Computed values

[HSE06+D3] silver bismuth telluride (AgBi4Te7) (space group P-3m1, no. 164): density = 8.36 g/cm3, energy relative to competing phases = 34 meV per atom
[AMSET without the carriers' screening of phonons (r²SCAN's bands fitted to HSE06's, with spin-orbit coupling)] chalcopyrite magnesium silicon arsenide: μn at 600 K from AMSET = 114 cm²/Vs, n-type PF_max at 600 K calculated with AMSET = 21.0 μW/(cm K²), Seebeck coefficient calculated with AMSET at 600 K and an electron concentration of 10¹⁹ cm⁻³ = -265 uV/K, peak n-type ZT at 600 K with an assumed lattice thermal conductivity = 0.48, AMSET electron mobility along the second-best axis at 600 K = 117 cm²/Vs, inverse electron lifetime due to polar phonons in the impurity-free crystal at 600 K = 40.0 per ps
[r²SCAN] Na2BaGeO4 (space group I-42m): bulk modulus B = 73 GPa
[r²SCAN] potassium copper titanium selenide (KCuTiSe3) (space group Cmcm, no. 63): V/N = 23 Å³/atom
[r²SCAN] yttrium ruthenium boride (YRu3B2) (space group P6/mmm, no. 191), (21-30) slab: electron work function = 3.6 eV
[r²SCAN] SrMgAg2 intermetallic (space group Pna2_1, no. 33): density = 5.49 g/cm3, energy relative to competing phases = 23 meV per atom, cohesive energy = 2.54 eV/atom, D(EF) = 0.49 per eV per atom
[BSE on r²SCAN] beta-RuP4 (space group P-1): phosphorus K-edge XANES linear dichroic signal = 0.48 Mb, E_CBM − E_peak for the first P K-edge XANES peak (BSE) = -0.6 eV
[HSE06] Ag4HgGe2S7 (space group Cc, no. 9): calculated electronic band gap = 1.7 eV
[r²SCAN+rVV10] ScTiSn intermetallic (space group P4/nmm, no. 129): V/N = 21 Å³/atom
[r²SCAN+rVV10] Ag2HgSI2 (space group Cmc2_1, no. 36), (100) slab: γ_surf = 0.2 J/m^2
[r²SCANh] GaAl2N3 (space group Cm): optical dielectric constant = 4.42, min. optical phonon freq. (Γ point) = 167 cm⁻¹, highest phonon frequency at Γ with the non-analytical term correction = 884 cm⁻¹
[HSE06, on the structure from r²SCAN] GeAs4O12 (space group Pbcn, no. 60): optical dielectric constant ε∞ calculated with HSE06 = 2.60
[r²SCAN with the coupling to phonons] Zr3Rh3In (space group Cmcm): Sommerfeld constant γ from r2SCAN = 11.64 mJ/(mol K²)
[r²SCAN] lithium mercury gallium sulfide (LiHg2GaS4) (space group I-42m, no. 121): bulk modulus B = 51 GPa
[HSE06] orthorhombic Y2W3O12 (space group Pbcn): εs = 6
[r²SCAN+rVV10] ScGeTe4 (space group Cmc21), (041) surface: γ_surf = 0.2 J/m^2
[r²SCAN] cadmium rhodium oxide (CdRh2O4) (space group Fd-3m, no. 227), (100) slab, alt. termination (remark: may be polar): γ_surf = 1.7 J/m^2
[DD-r²SCANH with spin-orbit coupling] barium magnesium oxide (BaMg2O3) (space group Cmc2_1, no. 36): minimum direct energy gap less the fundamental gap with the dielectric-dependent hybrid DD-r²SCANH = 0.10 eV
[r²SCAN] CaGdHg2 intermetallic (space group Fm-3m, no. 225), (111) slab: γ_surf = 0.9 J/m^2
[r²SCAN+rVV10] cesium lead selenide (Cs6PbSe4) (space group P6_3mc, no. 186): bulk modulus B = 14 GPa
[r²SCAN+rVV10] potassium barium bismuth oxide (K2BaBi3O9) (space group P-3m1, no. 164): magnetic moment = 0.0 μB per atom
[r²SCAN] Sm3Ir3Zn intermetallic (space group Cmcm, no. 63): relative spread of the superconducting gap Δk across the Fermi surface in r2SCAN = 65 %, intrinsic coherence length ξ0 from r²SCAN = 91 nm, London magnetic penetration depth of the defect-free crystal from r2SCAN = 93 nm, λep⟨(ħω)²⟩ with the r²SCAN functional = 80 meV², logarithmic average phonon frequency ω_log = 9.1 meV
[r²SCAN] Sc4As3S (space group Cmmm, no. 65): shear modulus G = 66 GPa, E = 160 GPa
[Boltzmann equation in r²SCAN+rVV10] stannite-type silver zinc tin sulfide: wave-like tunneling fraction of the lattice thermal conductivity at 300 K from r2SCAN with van der Waals corrections = 11.91 %, max-to-min anisotropy ratio of the phonon thermal conductivity at 300 K from r²SCAN BTE calculations = 2.12, smallest principal value of the lattice thermal conductivity tensor at 300 K from the Boltzmann transport equation with r²SCAN = 0.66 W/(m·K), mean relative phonon linewidth at 300 K (dispersion-corrected r2SCAN) = 4.7 %, isotropic average of the lattice thermal conductivity tensor at 300 K (Boltzmann transport, r2SCAN meta-GGA) = 1.16 W/(m·K)
[HSE06] KTiPSe5 (space group C2/m, no. 12): calculated smallest direct band-gap energy Eg,dir = 1.76 eV
[r²SCAN] magnesium gallium fluoride (MgGaF5) (space group P-1, no. 2), (010) slab (remark: perhaps lowered by a distortion): γ_surf = 0.6 J/m^2
[r²SCAN] BaAu2Sn2 intermetallic (space group P4/nmm, no. 129): mean imaginary relative permittivity ε″ due to interband transitions in the 800–2500 nm range = 25.3, volume-normalized absorption cross-section of a small spherical particle in water, averaged over λ = 700–1350 nm = 6.8 μm² per μm³, volume-normalized absorption cross-section of a small spherical particle in water, averaged over λ = 400–700 nm = 20.7 μm² per μm³
[r²SCANh] bismuth molybdenum oxide (Bi6MoO12) (space group R-3, no. 148): calculated electronic band gap = 2.7 eV
[r²SCAN] TiOSe (space group P2_13, no. 198): magnetic moment = 0.0 μB per atom
[r²SCAN+rVV10] Ag2AlBSe4 (space group I-4, no. 82): κL along a at 300 K (BTE, r2SCAN) = 0.79 W/(m·K), lattice thermal cond. κ_latt ∥ b (T = 300 K, r2SCAN, Boltzmann eq.) = 0.79 W/(m·K), c-axis κ_lat at 300 K from first-principles Boltzmann transport (r²SCAN) = 0.57 W/(m·K), phonon mean free path at 50% cumulative lattice thermal conductivity at 300 K (BTE, r2SCAN) = 3.5 nm, mean κ_lat at 300 K with no phonon–isotope scattering (r2SCAN phonon BTE) = 0.72 W/(m·K), Γ_4ph/Γ_total of heat-carrying phonons at 300 K (r2SCAN, BTE) = 22.0 %
[r²SCAN+U] LiMnVO4 (space group Cmcm): largest site-resolved magnetic moment = 4.19 μB, magnetisation μ0M = 0.00 T, ferromagnetic stabilization energy relative to the lowest competing magnetic order = -10 meV per magnetic atom
[r²SCAN] InZr4S8 (space group R-3m): V/N = 27 Å³/atom